DFT results

Crystal, Symmetry, Theory, Nearest neighbours (Sc–Al) [Å], Nearest neighbours (Y–Al) [Å]
Y2ScAl, "Imm2, No. 44", r2SCAN, 2.91, 3.13